First-principles data

crystal  space group  case  functional  remark  result
CoSi2(111) without adsorbates, its outer trilayer consisting of one Co plane between two Si planes  -  C atom (bonded to 2 H, N and C) of intact adsorbed HNEtMe, coverage 0.91 per nm²  r2SCAN ΔSCF on r2SCAN+rVV10 geometries  not checked against measurements  core-level C 1s binding-energy shift (relative to C bonded to 2 H, N and C in gaseous HNEtMe, after adding the adsorbate-free surface's work function) 0.00 eV; initial-state part of the C 1s shift (relative to C bonded to 2 H, N and C in gaseous HNEtMe, after adding the adsorbate-free surface's work function) 2.16 eV; final-state (screening) part of the C 1s shift (relative to C bonded to 2 H, N and C in gaseous HNEtMe, after adding the adsorbate-free surface's work function) -2.16 eV
gas-phase reaction Cu(acnac) → Cu + acnac  -  acnac: 4-methylamino-3-penten-2-onato  a collision-limit estimate on CCSD(T)//PBE0-D3(BJ)  not checked against measurements; the program warned about an electronic state  log10 of an upper bound on the high-pressure rate constant in s⁻¹ (200 °C) -22.6; log10 of an upper bound on the high-pressure rate constant in s⁻¹ (300 °C) -15.7; log10 of an upper bound on the high-pressure rate constant in s⁻¹ (400 °C) -10.8
wurtzite AlN  P63mc  K substitutional on Al, charge +1, spin 3/2, about C3v symmetry, nucleus: K with 5 N at 2.33 to 2.92 Å, part of the defect, 2.33 Å from the atom with the most spin  DD-PBE0 on HSE06 geometries  a state with opposed spins is lower; the ground state is unsure; the isotropic part lacks core polarization  isotropic ³⁹K hyperfine coupling a 21.3 MHz; axial ³⁹K hyperfine coupling b (A∥ = a + 2b) -1.71 MHz
bismuth diffusion in the Cu lattice  -  -  DFT-r2SCAN  this method missed its lab check  activation energy including any defect formation 1.46 eV
complexation reaction [Ni(H2PO4)2(H2O)4] + H2PO4⁻ → [Ni(H2PO4)3(H2O)3]⁻ + H2O in water  -  ligand, in any protonation state: phosphate  ωB97M-V/SMD//B3LYP-D4 with 12 explicit outer waters  this method missed its lab check; the method's mean absolute error on like measurements is 2.5 log units  log10 of the binding constant at 25 °C 1.4; standard Gibbs energy of reaction at 25 °C -8.1 kJ/mol
surface reaction CH3OH_ads → CH2OH_ads + H_ads on Rh(211) with 5.6 × 10¹⁴ cm⁻² of preadsorbed Cl  -  1.07 nm² cell  optB88-vdW//rev-vdW-DF2  the same calculation in rev-vdW-DF2 missed its lab check on clean surfaces' barriers; the barrier may be too high, as the path starts above the reactants' lowest state  activation barrier from the adsorbed reactant 0.91 eV; reverse activation barrier from the separately adsorbed products 0.61 eV; energy of the transition state less that on the clean surface, both relative to the gas 0.35 eV
amorphous multicomponent oxide with In, Ga and Zn cations in a mole ratio of 1:2:1  -  O atom (bonded to 1 In and 2 Ga; 3.99 Å from the defect) at interstitial H (charge -1; as a hydroxyl; nearest metals Ga at 2.4 Å, Ga at 2.4 Å, In at 2.8 Å, Ga at 2.9 Å and Ga at 3.0 Å)  HSE06 on r2SCAN geometries  such values missed their lab check; a learned potential made the glass; it may ionize in a larger cell; metals trap two of the electrons, and in HSE06 such forms are almost never as stable as charge +1; includes a lasting rearrangement of the glass  quadrupole coupling C_Q of ¹⁷O 5.33 MHz
GaF3(01-12) (5-fold-coordinated site)  -  ligand transfer F* + GeCl4 → Cl* + GeFCl3, which hands Cl to a top Ga atom (originally bonded to 5 F), 2.01 nm² cell  RPBE//r2SCAN+rVV10  not checked against measurements  energy of the most strongly bound state found (relative to the separated reactants) -0.13 eV
GeO2 in non-crystalline form  -  reaction Ge-O + NH3 → Ge-NH2 + H-O of one molecule with one Ge-O bond, at one 1.76 Å bond picked for a low product, with the attacked Ge bonded to 4 O, and the leaving O to 2 Ge at an angle of 142° to the bond  r2SCAN+rVV10  not checked against measurements; a learned potential made the glass  energy of the molecule beside the bond before it reacts (relative to the free gas and the empty glass) -0.69 eV
antipolar orthorhombic (Pbca) ZrO2 with Y on 12.5% of the cation sites and W on 6.25% of the cation sites  -  stress-free, one quasi-random Zr26Y4W2O64 cell  r2SCAN+rVV10  not checked against measurements  shortest edge of the pseudocubic cell 5.061 Å; middle edge of the pseudocubic cell 5.108 Å; longest edge of the pseudocubic cell 5.278 Å
clean GaP(110)  -  etch step *GaF2 + F2(g) → *GaF2-F + F (on 1 P), where F is shared with Ga (F2 splitting its F-F bond; once the site has reacted with 2 F2), 1.25 nm² cell  r2SCAN+rVV10  not checked against measurements; a barrierless path may exist; a higher saddle may lie on the way; a lower path may exist; a surface atom is also pulled from its site; the molecule first splits at other atoms; the saddle covers only a later part of the step  activation barrier (from the start of the path) 0.53 eV; transition-state energy (relative to the separated reactants) -6.03 eV
the aqueous cleavage of the Si-O bond of SiF3-OZr(OH)3 (a cluster model of a silicate of Zr) by F⁻  -  3 further explicit waters, etchant at 1 mol/L, associative path  r2SCAN-D4/SMD//B3LYP-D4  this method missed its lab check; the change with temperature is unreliable; the metal has fewer neighbors than in many solids, so may react far more easily than its film; the metal may hold too few waters; forms with a further bridge, which can be much lower, were left out  log10 of the Eyring rate per bond in s⁻¹ (80 °C, 1 mol/L of etchant) 7.1
transition state of OH⁻-mediated Zr-O bond scission in Zr(OH)3-OZr(OH)3 (a ZrO2 cluster model) in aqueous solution  -  4 further explicit waters, etchant at 1 mol/L, hydrolysis; at this point: Zr-O breaks  B3LYP-D4/C-PCM  -  Zr-O distance (bond to the leaving group) 3.083 Å; magnitude of the imaginary frequency 97 cm-1
pristine tungsten (110) substrate  -  C atom (in C8H23N4Ti; bonded to 3 H and N; one of 6 alike) of reacted Ti(NMe2)4 (split into C8H23N4Ti (on W) and H (on W)), coverage 0.88 per nm²  r2SCAN ΔSCF on r2SCAN+rVV10 geometries  not checked against measurements; other products may be lower; the hole is probably overscreened in this small cell; a charge-transfer final state, so the main line may lie higher  core-level C 1s binding-energy shift (relative to C bonded to 3 H and N in gaseous Ti(NMe2)4, a mean over 8 such atoms, after adding the adsorbate-free surface's work function) 0.54 eV; final-state (screening) part of the C 1s shift (relative to C bonded to 3 H and N in gaseous Ti(NMe2)4, a mean over 8 such atoms, after adding the adsorbate-free surface's work function) -1.51 eV
hydroxylated (0001) slab of wurtzite ZnO (bridging OH: 5.6 nm⁻²)  -  C atom (bonded to 3 H and C; one of 2 alike) of intact adsorbed ZnEt2, coverage 0.92 per nm²  r2SCAN+rVV10  the slab has an unscreened polarization field; at best metastable, as a reacted form is lower; a bond of the surface opens  shortest bond length C-H 1.09 Å; longest bond length C-H 1.10 Å; bond length C-C 1.54 Å; height above the adsorbate-free surface's top heavy atom 2.5 Å
(2×1) Si(100) with one hydrogen atom chemisorbed on each atom of the surface dimers  -  etch step F2(g) → F (on a further Si and a further Si) + F (on the site's own Si), with the surface's Si-Si parted (the first reaction of F2 near the Si-Si dimer bond of (*Si)2(*SiH)SiH; biaxially strained by +2%), 1.23 nm² cell  r2SCAN+rVV10  not checked against measurements  reaction energy (from the separated reactants to the product) -5.96 eV